An In atom (with a share of the trapped electrons; neighbours O at 2.13, 2.17, 2.27 and 2.36 Å; nearest metal Zn at 2.61 Å; 5.11 Å from the defect) at an O vacancy holding one H (charge -1; as H on metal; the missing O was bonded to 1 Ga and 2 Zn; nearest metals Ga at 1.8 Å, Zn at 1.9 Å, Zn at 2.5 Å, Ga at 2.9 Å and Zn at 3.4 Å) in amorphous In-Ga-Zn oxide (In:Ga:Zn = 1:3:6) was studied in r2SCAN ΔSCF (remark: not checked against measurements; a learned potential made the glass; it may ionize in a larger cell; metals trap two of the electrons, and in HSE06 such forms are almost never as stable as charge +1; without the cell's charged background, about 0.2 eV higher per unit of positive charge), where its core-level In 3d binding-energy shift (relative to its element's mean in the defect-free film) equals -0.96 eV.
An In atom (neighbours O at 2.07, 2.09, 2.11, 2.14 and 2.15 Å; nearest metal In at 2.96 Å; 2.2 Å from the defect) at an O vacancy (charge +2; the missing O was bonded to 4 In; nearest metals In at 2.2 Å, In at 2.5 Å, In at 2.5 Å, In at 2.6 Å and In at 3.1 Å) in amorphous 4:1:1 indium-gallium-zinc oxide was studied in r2SCAN ΔSCF (remark: not checked against measurements; a learned potential made the glass; without the cell's charged background, about 0.2 eV higher per unit of positive charge), where its core-level In 3d binding-energy shift (relative to its element's mean in the defect-free film) equals 0.51 eV.
An In atom (with a share of the trapped electrons; neighbours O at 2.13, 2.18, 2.22, 2.25 and 2.62 Å; nearest metal Zn at 2.74 Å; 1.96 Å from the defect) at an O vacancy (charge 0; the missing O was bonded to 3 In and 1 Zn; nearest metals Zn at 1.6 Å, In at 2.0 Å, In at 2.0 Å, In at 2.9 Å and In at 3.1 Å) in amorphous indium zinc oxide with an atomic In:Zn ratio of 1:1 was studied in LAK ΔSCF on r2SCAN geometries (remark: not checked against measurements; a learned potential made the glass), where its core-level In 3d binding-energy shift (relative to its element's mean in the defect-free film) equals -0.13 eV.
An In atom (with a share of the trapped electrons; neighbours O at 2.13, 2.23, 2.25 and 2.27 Å; nearest metal Zn at 2.78 Å; 1.54 Å from the defect) at an O vacancy with one H 2.2 Å away (charge -1; as H on metal; the missing O was bonded to 2 In and 2 Ga; the metals nearest to the vacant site are In at 1.5 Å, Zn at 1.7 Å, In at 2.3 Å, Ga at 2.8 Å and Ga at 3.7 Å) in amorphous 4:2:3 indium-gallium-zinc oxide was studied in LAK ΔSCF on r2SCAN geometries (remark: not checked against measurements; a learned potential made the glass; metals trap two of the electrons, and in HSE06 such forms are almost never as stable as charge +1; without the cell's charged background, about 0.2 eV higher per unit of positive charge), where its core-level In 3d binding-energy shift (relative to its element's mean in the defect-free film) equals 0.06 eV.
An In atom (neighbours O at 2.08, 2.14, 2.15 and 2.18 Å; H at 1.87 Å; nearest metal In at 3.10 Å; 1.87 Å from the defect) at an O vacancy holding two H (charge 0; as two H on metals; the missing O was bonded to 2 In and 2 Zn; nearest metals In at 2.1 Å, Zn at 2.2 Å, Zn at 2.4 Å, In at 2.8 Å and Zn at 3.0 Å) in amorphous In-Zn oxide (In:Zn = 1:2) was studied in HSE06 ΔSCF on r2SCAN geometries (remark: not checked against measurements; a learned potential made the glass; includes a lasting rearrangement of the glass), where its core-level In 3d binding-energy shift (relative to its element's mean in the defect-free film) equals 0.07 eV.
An In atom (bonded to 1 H at 2.05 Å and 5 O at 2.09 to 2.30 Å; bonded to the added H; 1.1 Å into the amorphous In3GaZn2O8 from the interface) at an O vacancy with added H (charge +1; 0.8 Å into the amorphous In3GaZn2O8 from the interface) in a stack of amorphous Al2O3 on amorphous In3GaZn2O8 was studied in HSE06 ΔSCF (remark: atoms' shifts narrowly missed their lab check; one small model of the interface), where its core-level In 3d binding-energy shift (relative to the same atom without the defect) equals 0.52 eV.
Within r2SCAN ΔSCF, an In atom (neighbours O at 2.02, 2.11, 2.12, 2.17 and 2.18 Å; nearest metal Zn at 2.92 Å) in amorphous 10:1:1 indium-gallium-zinc oxide (quenched, defect-free, sample ID 5) (remark: not checked against measurements; a learned potential made the glass) is found to have a core-level In 3d binding-energy shift (relative to its element's mean in the defect-free film) of -0.05 eV.
Within HSE06 ΔSCF on r2SCAN geometries, an In atom (with a share of the trapped electrons; neighbours O at 2.07, 2.07, 2.23 and 2.47 Å; nearest metal In at 2.84 Å; 1.63 Å from the defect) at an O vacancy with one H 2.1 Å away (charge -1; as H on metal; the missing O was bonded to 3 In; the metals nearest to the vacant site are In at 1.6 Å, In at 1.8 Å, In at 2.1 Å, In at 3.6 Å and In at 3.8 Å) in In2O3 with an amorphous structure (remark: not checked against measurements; a learned potential made the glass; it may ionize in a larger cell; metals trap two of the electrons, and in HSE06 such forms are almost never as stable as charge +1; without the cell's charged background, about 0.2 eV higher per unit of positive charge) is found to have a core-level In 3d binding-energy shift (relative to its element's mean in the defect-free film) of -0.49 eV.